Compound	Symmetry	Case	Method	Overall reaction energy per atom removed [eV]
periodic bulk crystal of MgO	Fm-3m	etch reaction MgO(s) + 2 HCl(g) + PEt3(g) → MgCl2(PEt3)(g) + H2O(g)	r²SCAN+rVV10	0.21